[RPBE] iron monoaluminide (Pm-3m, #221), in shear on (110) along [001], other stresses relaxed (remark: not checked against measurements; in r2SCAN an instability sets in before the peak): critical engineering shear strain at the stress peak = 24.5 %
[optB88-vdW on rev-vdW-DF2 geometries] bare Pt(111) surface, ordered monolayer of the phosphonic acid C7H9O3P (R-PO(OH)2 → RPO3H* + ½ H2, R = benzyl), 4.28 molecules per nm², 2 per cell (remark: this kind of calculation missed its lab check; such changes were mostly too negative; noisy by about 0.05 eV): overlayer-induced change in work function ΔW = -1.78 eV
[binary-encounter-Bethe (BEB) theory on G0W0 levels//ωB97X-D3(BJ)] gaseous GaMe2(OiPr), name: isopropoxodimethylgallium (remark: not checked against measurements): total electron ionization cross section at 70 eV = 20.1 Å², total electron ionization cross section at 100 eV = 19.7 Å², total electron ionization cross section at 200 eV = 16.0 Å², total electron ionization cross section at 500 eV = 9.67 Å², total electron ionization cross section at 1000 eV = 5.98 Å²
[harmonic transition-state theory on rev-vdW-DF2] reaction Ni(CH2CHCH2)(Cp)* → Ni(CH2CHCH)(Cp)* + H* on Ni-terminated δ-Ni2Si(100) (axes b < a < c) precovered with 3.8 Cl per nm², 1.05 nm² cell (remark: this method missed its lab check on clean surfaces' barriers; the layer rearranges into a higher form than its reference, and a lower one may exist; the barrier may be too high, as the path starts above the reactants' lowest state; may be too fast, as any rise to the separated fragments isn't counted): log10 of the forward rate constant in s⁻¹ at 200 °C = 9.7, log10 of the forward rate constant in s⁻¹ at 300 °C = 10.5, log10 of the forward rate constant in s⁻¹ at 400 °C = 11.0
[PBEsol (partly with r²SCAN force constants) + T-matrix and Boltzmann transport] diamond (carbon), substitutional La impurity (La_C), neutral, 1 unpaired electron (remark: the same calculation in r2SCAN missed its lab check; leaves out scattering by the defect's spin or reorientation; rough, as its electronic state depends on the k-points; the force constants are rough; sensitive to a small gap between the defect's levels): kL (300 K, defect conc. 1e17 cm⁻³) = 2290 W/(m K), κL at room temperature with 1 × 10¹⁸ defects/cm³ = 2090 W/(m K), lattice thermal conductivity (LTC) with 1 × 10^19 defects/cm^3 at room temperature = 1290 W/(m K), lattice thermal conductivity at room temperature for a defect concentration of 1 × 10²⁰ cm⁻³ = 366 W/(m K)
[dielectric-dependent r²SCAN hybrid on r²SCAN geometries] gallium mononitride (P63mc, #186), Zn substituting for Ga at an a-type threading edge dislocation (TED), Burgers vector 1/3⟨11-20⟩, line along [0001], glide plane (1-100), core structure: 5/7 ring, one defect per 10.4 Å of line (remark: the same calculation in r2SCAN missed its lab check in Si): binding energy to the dislocation, positive if they attract, Fermi level 51% of the way up the gap, charge +1 at the core and -1 in the bulk = 1.22 eV
[r²SCAN] rhodium aluminide (Pm-3m, #221), Cr diffusion by exchange with a vacancy, on Al's site, paired with a vacancy of Al: Bader atomic charge of chromium in the transition-state configuration = 0.89 e, magnetic moment of Cr at the transition state = 3.30 μB, relaxation volume at the saddle point = 2.9 Å³, shortest Cr-Rh interatomic distance at the saddle point = 2.37 angstrom
[RPBE on r²SCAN geometries] Hf (P63/mmc), Co on Hf's site at the I2 stacking fault on (0001) (remark: not checked against measurements; a lower structure may be missing): E_seg at the site nearest the fault plane, negative for binding = 0.043 eV, segregation energy at the lowest-energy site near the fault (negative = bound) = -0.125 eV
[r²SCAN+rVV10] an α-In2Se3-type monolayer of GaInS2Se (S-Ga-Se-In-S from the bottom), the polar form is the one with its fourfold metal below, in a form with the polarity reversed, on its own relaxed lattice (remark: not checked against measurements): total-energy difference E − E(polar) = 409.77 meV per 5-atom cell
[rev-vdW-DF2] hydroxylated α-cristobalite SiO2(101) (single silanols, 4.9 OH/nm²), band of the O-H stretch of OH bonded to Ru and Si (one mode per cell) at the reacting site after the step O-Ru(C5H5)* + HCOOH → O-Ru(O2CH)* + CpH (earlier: RuCp2 binds at O-H and loses Cp as CpH), 1.6 nm² cell (remark: the product may have lower forms): mean bond distance of the stretching bonds = 0.975 angstrom
[HSE06 on r²SCAN geometries] gallium(III) antimonide (F-43m, #216), primary Sb recoil, bonded to 4 Ga, 144-atom cell at 0 K, kicked about 3° off [-1-1-1], 3° from pointing at a bonded neighbour, on a line that passes 0.1 Å from the Ga atom 2.6 Å ahead, one trajectory after a recoil of 8.29 eV (remark: not checked against measurements): excess potential energy ΔE_pot over the pristine lattice at the trajectory's highest-energy snapshot = 6.82 eV
[BEEF-vdW on rev-vdW-DF2 geometries] bare CoSi2(111), ending in a Si-Co-Si trilayer, ordered monolayer of the carboxylic acid C7H6O2 (R-COOH → RCOO* + ½ H2, R = phenyl) (remark: this kind of calculation missed its lab check): most favorable packing density by energy per molecule (3.28 or 4.1) = 4.10 molecules/nm²
[r²SCAN + T-matrix] 4H-carborundum, Al replacing C (Al_C), 4H polytype, hexagonal (h) C site, charge +1, 2 unpaired electrons (remark: not checked against measurements; the defect's scattering is probably a little low; a charged defect's resonance can depend on the cell's size; leaves out scattering by the defect's spin or reorientation): f_res,min from the phonon scattering phase shifts, sharp or broad resonance = 4.9 THz
[HISS] disilicon dinitride oxide (Cmc21, #36), P replacing Si (P_Si), net spin 1 μB at charge 0 and 0 μB at charge -1 (remark: one charge is never the lowest (negative U); it has rearranged away from the named sites; this method missed its lab check): E(0/−) - E_VBM = 4.48 eV, E_CBM - E(0/−) = 2.95 eV
[ωB97X-D3(BJ)] gaseous MoO2(NH2)(iPr-amd), name: amido(N,N'-diisopropylacetamidinato)dioxomolybdenum: Mo partial atomic charge (Hirshfeld) = 0.90 e, Hirshfeld charge q(O) per atom = -0.37 e, Hirshfeld charge on the NH2 ligand = -0.12 e, Hirshfeld charge on the N,N'-diisopropylacetamidinato ligand = -0.03 e
[HSE06 ΔSCF on r²SCAN+rVV10 geometries] La2O3(0001) (hexagonal, hydroxylated, 10.0 OH/nm²), Ta atom (in Cl4Ta; bonded to 4 Cl, and to O of the surface) of the adsorbed product of the step O-H* + TaCl5 → O-TaCl4* + HCl, coverage 0.83 per nm² (remark: its lab check passed, but had no case like this; one of several forms of this termination; the surface is metastable, as it has a lower form; its calibration, in a metal, may not carry over; the product may have lower forms; a little less sure, as it converged slowly; less sure for a transition metal in a compound): Ta 4f7/2 binding energy (referenced to the vacuum level of the adsorbate-free surface, calibrated to one measured line) = 31.12 eV
[PBEsol on HSE06 geometries] tetragonal strontium titanium trioxide, Rh replacing Ti (Rh_Ti), charge 0, spin 1/2, about C1 symmetry, nucleus: Ti with 6 O at 1.87 to 2.04 Å, 3.95 Å from the atom with the most spin (remark: hardly checked against measurements for such a metal; some of the distortion may be the host's own): A_iso(⁴⁷Ti) = 0.64 MHz, A_dip(⁴⁷Ti) (A∥ = A_iso + 2A_dip) = 0.00 MHz
[r²SCAN+rVV10] TiN(111), with a full layer of NH in the places of the next N, etch step *NH + HF(g) → F (on 1 Ti) + *NH-H (HF splitting its H-F bond), 0.93 nm² cell: r(N-H) at the TS, bond formed = 1.02 angstrom, interatomic F-H distance in the activated complex (bond cleaved by the reaction) = 2.80 angstrom, lower limit of the imaginary vibrational frequency at the transition state = 139 cm^-1
[B3LYP-D4/C-PCM] the second transition state in the aqueous cleavage of the Zn-S bond of Zn(OH)(H2O)2-SH (a cluster model of ZnS) by H3PO4, 3 further explicit waters, etchant at 1 mol/L, a path on which the metal first binds the new group; at this point: Zn-S breaks: Zn–S distance to the leaving group = 3.220 angstrom, magnitude of the unstable-mode frequency = 106 cm^-1
[r²SCAN] amorphous In-Zn oxide (In:Zn = 2:1), O atom (bonded to 3 In and 1 Zn; 2.96 Å from the defect) at interstitial H (charge -1; as H on metal; nearest metals Zn at 1.8 Å, In at 1.9 Å, Zn at 2.3 Å, Zn at 2.9 Å and In at 3.5 Å) (remark: such values missed their lab check; a learned potential made the glass; usually not the lowest form at this charge): electric quadrupole coupling constant C_Q of the O-17 nucleus = 3.07 MHz, electric-field-gradient (EFG) asymmetry η = 0.70
[r²SCAN] non-crystalline In-Ga oxide of metal composition In:Ga = 3:1, In atom (neighbours O at 2.12, 2.12, 2.14, 2.14 and 2.18 Å; nearest metal Ga at 3.27 Å; 2.84 Å from the defect) at interstitial H (charge +1; as a hydroxyl; nearest metals In at 2.4 Å, In at 2.6 Å, Ga at 2.8 Å, In at 2.8 Å and In at 3.0 Å) (remark: such values missed their lab check, which had only other elements; a learned potential made the glass; includes a lasting rearrangement of the glass): quadrupole coupling constant C_Q of ¹¹⁵In = 281 MHz, electric-field-gradient (EFG) asymmetry η = 0.28
[r²SCAN] w-aluminium nitride, O–Zr complex (O_N–Zr_Al), charge -2, C1 symmetry, atom: the defect's O, with 3 Al and 1 Zr as neighbours: maximum eigenvalue of the atom's 3×3 on-site Hessian block (all other atoms frozen) = 27.5 eV/Å², on-site force constant along the intermediate principal axis (all other atoms fixed) = 21.8 eV/Å², on-site force constant along the softest direction (all other atoms fixed) = 9.38 eV/Å²
[harmonic transition-state theory on r²SCAN+rVV10//rev-vdW-DF2] the reaction Ir(C2H4)2(acac)* → Ir(CH3C(O)CC(CH3)O)(C2H4)2* + H* on Ir(111) precovered with 7.4 O per nm², 1.61 nm² cell, acac: acetylacetonate (remark: the same calculation in rev-vdW-DF2 missed its lab check on clean surfaces' barriers; may be too fast, as any rise to the separated fragments isn't counted): log10 of the forward rate constant in s⁻¹ at 200 °C = 0.0, log10 of the forward rate constant in s⁻¹ at 300 °C = 2.5, log10 of the forward rate constant in s⁻¹ at 400 °C = 4.2, log10 of the probability of reaction per impinging gas molecule at 300 °C, provided the layer does not block it = -0.1
[HSE06 on r²SCAN geometries] non-crystalline Ga-Zn oxide of metal composition Ga:Zn = 2:1, O atom (bonded to 2 Ga and 2 Zn; 3.18 Å from the defect) at an O vacancy holding one H (charge -1; as H on metal; the missing O was bonded to 2 Ga and 2 Zn; nearest metals Ga at 1.8 Å, Zn at 2.1 Å, Zn at 2.1 Å, Ga at 2.4 Å and Ga at 3.3 Å) (remark: such values missed their lab check; a learned potential made the glass; metals trap two of the electrons; includes a lasting rearrangement of the glass): electric quadrupole coupling constant C_Q of the O-17 nucleus = 2.36 MHz